Simulation summary

[r2SCAN] monoclinic CuPt5 [C2/m, monoclinic]: real part of the dielectric constant at a wavelength of 633 nm = -22, imaginary part of the dielectric constant at a wavelength of 633 nm = 20
[r2SCAN] hexagonal B4NbU [P6/mmm, hexagonal]: real part of the dielectric constant at a wavelength of 633 nm = -0.40, imaginary part of the dielectric constant at a wavelength of 633 nm = 28